First-principles data

the beta-NaFeO2-type ZnGeN2 (010) surface (6.4 Å thick) was studied in HSE06, where its CBM depth below vacuum equals 3.94 eV.
Within r2SCAN, the monoclinic CuCd2GaS4 (010) surface [Cm] (5.8 Å thick) is found to have a CBM depth below vacuum of 4.02 eV.
Within r2SCAN, the tetragonal ordered Mg0.5Hg0.5Te (110) surface [I-42d] (9.1 Å thick) is found to have a CBM depth below vacuum of 3.80 eV.
the orthorhombic SrGeOSe2 (100) surface [P2_12_12_1] (9.3 Å thick) was studied in BEEF-vdW, where its CBM depth below vacuum equals 3.81 eV.
the monoclinic ordered PbS0.25Se0.5Te0.25 (001) surface [C2/m] (7.1 Å thick) was studied in HSE06@PBE (remark: doubtful: the cell's symmetry or starting geometry may have kept it from a lower structure), where its CBM depth below vacuum equals 4.69 eV.
The (001) surface of BaAg2GeS4 [I222] (11.9 Å film) was studied in PBEsol, where its CBM depth below vacuum equals 3.84 eV.
the cubic KNa2Sb (110) surface [Fm-3m] (13.6 Å thick) was studied in rev-vdW-DF2, where its CBM depth below vacuum equals 3.08 eV. In experiments on KNa2Sb (cubic, Fm-3m), the electron affinity is 1 eV (p-type photocathode).
The (100) surface of Na2MgSnSe4 [I-4] (17.2 Å film) was studied in HISS, where its CBM depth below vacuum equals 3.89 eV.
The (11-20) surface of KOsF6 [R-3] (11.3 Å film) was studied in optPBE-vdW, where its CBM depth below vacuum equals 6.43 eV.
Within r²SCAN+rVV10, a free-standing 2D crystal of P2WO8 is found to have a CBM depth below vacuum of 8.08 eV.
Within r²SCAN+D3(BJ)-ATM, the monoclinic KCNSe (010) surface [P2_1/c] (7.5 Å thick) is found to have a CBM depth below vacuum of 1.25 eV.
Within r2SCAN, the trigonal MgPb2SSe2 (11-20) surface [P3m1] (4.1 Å thick) is found to have a CBM depth below vacuum of 2.81 eV.
the trigonal Ca3N2 (11-20) surface [P-3m1] (9.6 Å thick) was studied in HSE06, where its CBM depth below vacuum equals 1.92 eV.
Within HSE06, the monoclinic NaLiZnSe2 (110) surface [C2/m] (7.6 Å thick) is found to have a CBM depth below vacuum of 2.73 eV.
Within PBEsol, the (100) surface of CsCuSe [Cmcm] (5.4 Å film) is found to have a CBM depth below vacuum of 0.84 eV.
A free-standing 2D crystal of trigonal ordered Ga0.5Al0.5Se0.5S0.5 [P-3m1] (thickness of 4 layers) was studied in r2SCAN, where its CBM depth below vacuum equals 4.39 eV.
Within vdW-DF-cx, the monoclinic Ca2NiWO6 (010) surface [P2_1/c] (11.0 Å thick) is found to have a CBM depth below vacuum of 4.51 eV.
the monoclinic Bi2InS4Cl (010) surface [C2/m] (3.9 Å thick) was studied in r²SCAN+rVV10, where its CBM depth below vacuum equals 4.06 eV.
Within EV93, the monoclinic RbZnI3 (001) surface [C2/m] (5.8 Å thick) is found to have a CBM depth below vacuum of 2.03 eV.
A free-standing 2D crystal of orthorhombic SnS [Cmc2_1] (thickness of 3 layers) was studied in rVV10, where its CBM depth below vacuum equals 3.57 eV. As measured, SnS (Pnma) has an electron affinity of 3.65 eV (single crystal, 300 K, XPS and IPES).
the monoclinic ordered In0.5Al0.5S (110) surface [C2/m] (15.2 Å thick) was studied in PBEsol, where its CBM depth below vacuum equals 4.54 eV.
Within WC, the monoclinic Be2Zn3SSe4 (010) surface [Cm] (3.8 Å thick) is found to have a CBM depth below vacuum of 2.76 eV.
the tetragonal TlInF3 (100) surface [I4/mmm] (8.6 Å thick) was studied in HSE06, where its CBM depth below vacuum equals 2.55 eV.
Within AM05, the (010) surface of Ba2NiB2O6 [C2/m] (7.9 Å film) is found to have a CBM depth below vacuum of 4.00 eV.
the trigonal Co2BiO6 (11-20) surface [P-31m] (4.9 Å thick) was studied in HSE06 (remark: doubtful), where its CBM depth below vacuum equals 6.34 eV.
Within r²SCAN+rVV10, a free-standing 2D crystal of monoclinic As2Se3 [C2/m] (thickness of 2 layers) is found to have a CBM depth below vacuum of 4.43 eV.
Within HSE06, the tetragonal ordered CdSn0.5Si0.5P2 (100) surface [I-4] (8.6 Å thick) is found to have a CBM depth below vacuum of 3.92 eV.
the orthorhombic YbBr2 (010) surface [Pnnm] (16.9 Å thick) was studied in TASK (remark: 4f levels left out), where its CBM depth below vacuum equals 1.17 eV.
Within HSE06, the orthorhombic MgCd2S3 (010) surface [Immm] (10.7 Å thick) is found to have a CBM depth below vacuum of 3.86 eV.
The (010) surface of HfSiC2 [Pmc21] (12.4 Å film) was studied in PBEsol, where its CBM depth below vacuum equals 3.48 eV.
the tetragonal NbVO5 (100) surface [P4/nmm] (16.9 Å thick) was studied in LDA, where its CBM depth below vacuum equals 6.05 eV.
the monoclinic ordered Ga0.5Al0.5Cl2 (001) surface [P2_1/c] (4.7 Å thick) was studied in HSE06, where its CBM depth below vacuum equals 2.14 eV.